DFT results

| crystal | symmetry | case | theory | calculated bandgap energy [eV] |
|---|---|---|---|---|
| Ag2PbBr4 | C2/m | +0.75% biaxial strain in the (010) plane | RS-DDH | 4.08 |